Computed values

formula & system & functional & remark & result \\
\hline
hydroxylated α-Al₂O₃(0001) surface with 5.1 terminal and 5.1 bridging OH groups per nm² & C atom (bonded to 3 H and C; 2.4 Å above the adsorbate-free surface's top heavy atom) of intact adsorbed acetylacetone (enol), coverage 0.73 per nm² & PBEsol ΔSCF on r2SCAN+rVV10 geometries & a bond of the surface opens & C 1s binding energy (referenced to the vacuum level of the adsorbate-free surface, calibrated to one measured line) 291.77 eV \\
hydroxylated anatase TiO₂(001) at a terminal OH coverage of 4.7 nm⁻² & C atom (bonded to 3 H and C) of intact adsorbed butanal, coverage 0.78 per nm² & PBEsol ΔSCF on r2SCAN+rVV10 geometries & the real surface's full reconstruction is left out; at best metastable, as a reacted form is lower; a bond of the surface opens & C 1s binding energy (referenced to the vacuum level of the adsorbate-free surface, calibrated to one measured line) 290.46 eV \\
H-covered Ge(100)-p(2×1) with all dimers doubly occupied (one H per dimer Ge) & C atom (in C2H6Ga; bonded to 3 H and Ga; one of 2 alike) of the adsorbed product of the step Ge-H* + GaMe3 → Ge-GaMe2* + CH4, coverage 0.78 per nm² & PBEsol ΔSCF on r2SCAN+rVV10 geometries & its lab check passed, but had no case like this; the product may have lower forms & C 1s binding energy (referenced to the vacuum level of the adsorbate-free surface, calibrated to one measured line) 288.45 eV \\
amorphous HfO2 with 6.7 OH per nm² & C atom (in C6H16HfN2; bonded to 2 H, N and C; one of 2 alike) of the adsorbed product of the step O-H* + O-Hf(NEtMe)3* → (O)2Hf(NEtMe)2* + HNEtMe (earlier: Hf(NEtMe)4 binds at O-H and loses NEtMe as HNEtMe), coverage 0.84 per nm² & HSE06 ΔSCF on r2SCAN+rVV10 geometries & its lab check passed, but had no case like this; one small patch, and a learned potential made the glass; the product may have lower forms & C 1s binding energy (referenced to the vacuum level of the adsorbate-free surface, calibrated to one measured line) 290.15 eV \\
clean GaAs(110) & C atom (bonded to H and 2 C; C-C 1.38 to 1.43 Å) of intact adsorbed Pt(MeCp)Me3, coverage 0.74 per nm² & r2SCAN ΔSCF on r2SCAN+rVV10 geometries & its lab check passed, but had no case like this; partly dissociated, with a bond stretched by over 18% & C 1s binding energy (referenced to the vacuum level of the adsorbate-free surface, calibrated to one measured line) 289.04 eV \\
bare Ir(111) slab & C atom (in C5H4; bonded to H and 2 C, and to Ir of the surface; C-C 1.42 to 1.48 Å, C-surface Ir 2.32 Å; one of 2 alike) of the adsorbed product of the step C5H5* → C5H4* + H* (earlier: Cp is adsorbed alone), coverage 0.98 per nm² & r2SCAN ΔSCF on r2SCAN+rVV10 geometries & its lab check passed, but had no case like this; the product may have lower forms & C 1s core-level binding energy (CLBE, Fermi-level reference, aligned to one measured peak) 284.19 eV \\
silicon (100) surface (2×1) whose dimers each carry one hydrogen atom and one OH group, with all the groups on the same side of the row & C atom (bonded to 3 H and N; one of 4 alike) of intact adsorbed Hf(NEtMe)4, coverage 0.42 per nm² & HSE06 ΔSCF on r2SCAN+rVV10 geometries & its lab check passed, but had no case like this; the surface is metastable, as it has a lower form; at best metastable, as a reacted form is lower & C 1s binding energy (referenced to the vacuum level of the adsorbate-free surface, calibrated to one measured line) 289.80 eV \\
hydroxylated β-Ga2O3(010), with 5.8 terminal OH and 5.8 bridging OH per nm² & C atom (in C4H10GaO3; bonded to 2 H, C and Ga; C-C 1.51 Å, C-Ga 1.98 Å) of the adsorbed product of the step O-GaEt2* + O3 → O-GaEt(CH2CH2-OOOH)* (earlier: GaEt3 binds at O-H and loses Et as C2H6), coverage 0.73 per nm² & r2SCAN ΔSCF on r2SCAN+rVV10 geometries & its lab check passed, but had no case like this; the product may have lower forms & C 1s binding energy (referenced to the vacuum level of the adsorbate-free surface, calibrated to one measured line) 289.10 eV \\
adsorbate-free cubic-phase TaN(100) with structural distortion & C atom (in C12H30N4W; bonded to N and 3 C; one of 2 alike) of reacted W(NtBu)2(NMe2)2 (split into C10H24N3W (on N and Ta) and C2H6N (on Ta)), coverage 0.65 per nm² & PBEsol ΔSCF on r2SCAN+rVV10 geometries & its lab check passed, but had no case like this; the thin slab distorts; the surface is metastable, as it has a lower form; the slab is probably too thin, so it may be 0.4 eV off; other products may be lower; the hole is probably overscreened in this small cell & C 1s core-level binding energy (CLBE, Fermi-level reference, aligned to one measured peak) 286.67 eV \\
0.5 ML O(3-fold hollow)/Mo(110)-(2×1) & C atom (in C3H8N; bonded to 2 H, N and C) of reacted Hf(NEtMe)4 (split into C9H24HfN3 (on Mo and O) and C3H8N (on Mo)), coverage 0.55 per nm² & PBEsol ΔSCF on r2SCAN+rVV10 geometries & its lab check passed, but had no case like this; other products may be lower & C 1s core-level binding energy (CLBE, Fermi-level reference, aligned to one measured peak) 285.17 eV \\
clean GaN(10-10) & C atom (in CH3; bonded to 3 H, and to Ga of the surface; one of 2 alike) of reacted GaMe3 (split into CH3Ga (on Ga and N) and 2 × CH3 (on Ga)), coverage 1.01 per nm² & r2SCAN ΔSCF on r2SCAN+rVV10 geometries & its lab check passed, but had no case like this; other products may be lower & C 1s binding energy (referenced to the vacuum level of the adsorbate-free surface, calibrated to one measured line) 288.40 eV \\
clean m-ZrO₂(-111) & C atom (bonded to 3 H and Si; one of 3 alike) of intact adsorbed SiMe3(OMe), coverage 0.75 per nm² & r2SCAN ΔSCF on r2SCAN+rVV10 geometries & its lab check passed, but had no case like this; at best metastable, as a reacted form is lower & C 1s binding energy (referenced to the vacuum level of the adsorbate-free surface, calibrated to one measured line) 290.07 eV \\
bare Pt(111) slab & C atom (in C4O4W; bonded to O and W; one of 4 alike) of the adsorbed product of the step W(CO)5* → W(CO)4* + CO* (earlier: W(CO)6 dissociates at its bond to CO), coverage 0.94 per nm² & RPBE ΔSCF on r2SCAN+rVV10 geometries & its lab check passed, but had no case like this; the program warned about the relaxation's electronic state; the product may have lower forms & C 1s core-level binding energy (CLBE, Fermi-level reference, aligned to one measured peak) 285.18 eV \\
amorphous Si2N2O with 1.7 NH2, 3.4 OH and 3.4 NH per nm² & C atom (bonded to H, O and C, and to N of the surface) of intact adsorbed MeCHO, coverage 0.85 per nm² & r2SCAN ΔSCF on r2SCAN+rVV10 geometries & its lab check passed, but had no case like this; one small patch, and a learned potential made the glass; the surface is metastable, as it has a lower form; at best metastable, as a reacted form is lower & C 1s binding energy (referenced to the vacuum level of the adsorbate-free surface, calibrated to one measured line) 292.70 eV \\
a-SiO₂ with OH coverage of 4.1 nm⁻² & C atom (in CH4Si; bonded to 3 H and Si) of the adsorbed product of the step O-H* + O-SiH2Me* → (O)2SiHMe* + H2 (earlier: SiH3Me binds at O-H and loses H as H2), coverage 0.69 per nm² & PBEsol ΔSCF on r2SCAN+rVV10 geometries & its lab check passed, but had no case like this; one small patch, and a learned potential made the glass; the surface is metastable, as it has a lower form; the product may have lower forms & C 1s binding energy (referenced to the vacuum level of the adsorbate-free surface, calibrated to one measured line) 290.35 eV \\
Ru(0001)-(1×1)-H with H in all fcc hollows & C atom (in a molecule with no bond to the surface; bonded to 3 H and C) of intact adsorbed HexSH, coverage 0.99 per nm² & RPBE ΔSCF on r2SCAN+rVV10 geometries & its lab check passed, but had no case like this; the hole is probably overscreened in this small cell & C 1s core-level binding energy (CLBE, Fermi-level reference, aligned to one measured peak) 284.26 eV \\
amorphous InGaZnO4 with 6.9 OH per nm² & C atom (in a molecule with no bond to the surface; bonded to O and W; one of 6 alike) of intact adsorbed W(CO)6, coverage 0.86 per nm² & HSE06 ΔSCF on r2SCAN+rVV10 geometries & its lab check passed, but had no case like this; one small patch, and a learned potential made the glass; the surface is metastable, as it has a lower form & C 1s binding energy (referenced to the vacuum level of the adsorbate-free surface, calibrated to one measured line) 292.75 eV \\
bare Si0.5Ge0.5(100), with buckled dimers (p(2×2)) & C atom (in C2H6Ga; bonded to 3 H and Ga; one of 2 alike) of reacted GaMe3 (split into C2H6Ga (on Ge) and CH3 (on Si)), coverage 0.82 per nm² & PBEsol ΔSCF on r2SCAN+rVV10 geometries & its lab check passed, but had no case like this; one random arrangement of the alloy; other products may be lower & C 1s binding energy (referenced to the vacuum level of the adsorbate-free surface, calibrated to one measured line) 288.79 eV \\
AlN(0001), with three F for every four top Al atoms & C atom (bonded to 3 H, and to Al of the surface) of intact adsorbed InMe3, coverage 1.00 per nm² & HSE06 ΔSCF on r2SCAN+rVV10 geometries & its lab check passed, but had no case like this; the slab has an unscreened polarization field; partly dissociated, with a bond stretched by over 18%; the slab's own field lowers the top's lines by roughly 0.55 eV against the substrate's; at best metastable, as a reacted form is lower; a bond of the surface opens & C 1s binding energy (referenced to the vacuum level of the adsorbate-free surface, calibrated to one measured line) 289.47 eV \\
(0001) face of beta-Si₃N₄ bearing 6.0 NH₂ and 6.0 NH species per square nanometre & C atom (in C4H12N2Si; bonded to 3 H and N; one of 4 alike) of the adsorbed product of the step N-SiH(NMe2)2* + H → N-Si(NMe2)2* + H2 (earlier: SiH(NMe2)3 binds at N-H and loses NMe2 as HNMe2), coverage 0.67 per nm² & r2SCAN ΔSCF on r2SCAN+rVV10 geometries & its lab check passed, but had no case like this; the product may have lower forms & C 1s binding energy (referenced to the vacuum level of the adsorbate-free surface, calibrated to one measured line) 289.98 eV \\